Computed values

- AlN, vacancy on the Al sublattice complexed with a H interstitial, charge -1, spin 1/2, about Cs symmetry, nucleus: N with 4 Al at 1.89 to 1.90 Å, 2.88 Å from the atom with the most spin: HSE06 ¹⁴N A-tensor eigenvalue of smallest magnitude 1.66 MHz, ¹⁴N principal hyperfine coupling constant (middle by magnitude) 1.70 MHz, largest-magnitude principal value of the ¹⁴N hyperfine tensor 8.29 MHz, core-polarization contribution to the ¹⁴N isotropic hyperfine coupling constant -2.02 MHz
- beta-Si3N4 (P63/m), Sb on N's site, charge +1, spin 1/2, on the N site with 3 Si at a mean 1.74 Å, about Cs symmetry, nucleus: N with 3 Si at 1.68 to 1.73 Å, 3.57 Å from the atom with the most spin: HSE06 (remark: this charge is never the stable one) ¹⁴N A-tensor eigenvalue of smallest magnitude 7.56 MHz, ¹⁴N principal hyperfine coupling constant (middle by magnitude) 7.66 MHz, largest-magnitude principal value of the ¹⁴N hyperfine tensor 10.7 MHz, core-polarization contribution to the ¹⁴N isotropic hyperfine coupling constant -0.71 MHz
- anatase (TiO₂), N substituting for O, charge +2, spin 1/2, about Cs symmetry, nucleus: N with 1 O at 1.37 Å and 3 Ti at 1.97 to 2.69 Å, part of the defect and with the most spin: HSE06 (remark: this charge is never the stable one) ¹⁴N A-tensor eigenvalue of smallest magnitude -6.38 MHz, ¹⁴N principal hyperfine coupling constant (middle by magnitude) -10.7 MHz, largest-magnitude principal value of the ¹⁴N hyperfine tensor 105 MHz, core-polarization contribution to the ¹⁴N isotropic hyperfine coupling constant -38.6 MHz
- Si2N2O (Cmc21), O on N's site next to interstitial H, charge -1, spin 1/2, about C1 symmetry, nucleus: N with 3 Si at 1.69 to 1.82 Å, 1.82 Å from the atom with the most spin: HSE06 (remark: this charge is never the stable one) ¹⁴N A-tensor eigenvalue of smallest magnitude 48.8 MHz, ¹⁴N principal hyperfine coupling constant (middle by magnitude) 49.2 MHz, largest-magnitude principal value of the ¹⁴N hyperfine tensor 61.9 MHz, core-polarization contribution to the ¹⁴N isotropic hyperfine coupling constant -3.33 MHz